Compound	Symmetry	System	Method	Remark	Result	observed
GdO₅SiTi	No. 55	-	r2SCAN+U	-	density 5.90 g/cm³; formation energy with respect to competing phases 80 meV/atom	-
CrMg₂N₄V	No. 10	-	r²SCAN	-	largest site-resolved magnetic moment 2.10 μ_B; saturation magnetic polarisation Js 0.00 T; abs(P(EF)) 0.00 %; energy of the lowest non-ferromagnetic order relative to the ferromagnetic state -63 meV per magnetic atom	-
AlY₃	No. 63	-	r²SCAN	-	largest site-resolved magnetic moment 0.41 μ_B; saturation magnetic polarisation Js 0.00 T; abs(P(EF)) 0.00 %; energy of the lowest non-ferromagnetic order relative to the ferromagnetic state -92 meV per magnetic atom	-
CuK₁₅N₁₆O₁₆Si₁₆	No. 1	ISPIN = 1	r²SCAN	-	volume per atom 13.5 A^3/atom	-
F₄₂Mg₇PoSi₆	No. 148	(011̄2) slab	r²SCAN	-	surface formation energy 0.85 J/m²	-
Rb4Ag2H3I4F5	P1	-	r2SCAN+rVV10	-	enthalpy of formation -1.70 eV atom⁻¹	-
B₃HfTa	No. 63	(010) slab	r²SCAN	-	work function Φ 4.16 eV	-
V2Si4O13	C2	element: O	r2SCAN+U	-	E_f(V_O) at the surface 6.00 eV	-
Ni₅O₈	No. 166	-	r2SCAN+U+rVV10	-	modulus of elasticity in shear 77 GPa; Young modulus 193 GPa	-
Au₃DySb₄Sm₂	No. 122	-	r²SCAN	-	density 10.36 g/cm³; formation energy with respect to competing phases 2 meV/atom	-
MgMo₆O₁₂	No. 148	-	r²SCAN	-	enthalpy of formation -2.06 eV atom⁻¹	-
GaNi₂Si	No. 4	slab: large	r²SCAN	+0.59 eV on another face	difference in adsorption energies (H minus Cl) at the r²SCAN level 1.00 eV	-
Al₃Pt₂	No. 164	Hᵢ defect	r²SCAN	-	interstitial hydrogen binding energy -0.80 eV; partial atomic volume of a single added H atom 2.8 Å³; ΔM_tot of the cell on adding one H atom 0.00 μ_B	-
Mg2HfTiO6	R3	-	r²SCAN	-	net spin moment 0.00 μ_B/atom	-
CaLuSi₂	No. 51	-	r²SCAN	-	volume per atom 21.6 A^3/atom	-
In₁₁N₁₂Zn	No. 157	(112̄0) slab	r²SCAN	-	surface formation energy 1.41 J/m²	-
CuLiMgS₄Sn	No. 7	-	HSE	-	calculated Eg (direct) 2.24 eV; calculated energy gap including spin-orbit interaction 2.24 eV	-
Ca4MgTe2S3	R-3m	-	HSE	-	calculated Eg 1.87 eV	-
Ni5AlP	P4/mmm	-	DFT-LDA	-	modulus of elasticity in shear 109 GPa; Young modulus 282 GPa	-
AsHfNaO₅	No. 15	-	r²SCAN	-	net spin moment 0.00 μ_B/atom	-
Cu₃FeS₄	No. 121	-	r2SCAN+rVV10	-	modulus of elasticity in shear 21 GPa; Young modulus 58 GPa	-
Mg₃N₂ (magnesium nitride)	No. 60	ISPIN = 1	r²SCAN	-	volume per atom 11.6 A^3/atom	-
AtCuIn₃₁P₃₁	No. 8	-	r2SCAN+rVV10	-	bulk modulus B0 68 GPa	-
ErSnTe	No. 129	-	GGA-PBEsol	-	density 8.70 g/cm³; formation energy with respect to competing phases -1 meV/atom; DOS at the Fermi level 0.48 per eV per atom	-
AuGaO₂	No. 131	-	r²SCAN	-	volume per atom 14.7 A^3/atom	-
Nb₇O₁₀Sr₂	No. 139	-	r²SCAN	-	enthalpy of formation -2.55 eV atom⁻¹	-
orthorhombic GeS	Pnma	-	r2SCAN+rVV10	-	calculated Eg 0.70 eV	band gap 1.77 eV (298 K)
PbNiO₃ (lead nickelate)	No. 161	-	r2SCAN+U	-	αV/3 (r2SCAN+U, full QHA, 300 K) 7.9 10⁻⁶/K; degree of cancellation of the positive thermal expansivity contribution by negative-γ phonon modes at T = 300 K (Hubbard-corrected r2SCAN) 0.00 %	-
Ag₈Al₆F₃₂InMo	No. 2	-	r2SCANh	-	enthalpy of formation -2.81 eV atom⁻¹	-
BiPd₅S₂	No. 139	-	r2SCAN+rVV10	-	enthalpy of formation -0.26 eV atom⁻¹	-
Co₃Rh₃Ta₂	No. 229	double counting: fixed, kelvin: 600	r2SCAN+DMFT at 600 K with a fixed double counting, paramagnetic	-	DMFT bandgap Eg in the PM phase 0.0 eV; m*/m_band (DMFT) 1.39; Sommerfeld coefficient γ per formula unit from DMFT 17.1 mJ/(mol K²); largest screened local moment along one axis from paramagnetic DMFT 0.25 μ_B; largest instantaneous local magnetic moment along one axis from DMFT 1.44 μ_B	-
Mg₄N₂Na₂P₄SSrTh₂	No. 139	(001) slab	r2SCAN+rVV10	-	surface formation energy 0.41 J/m²	-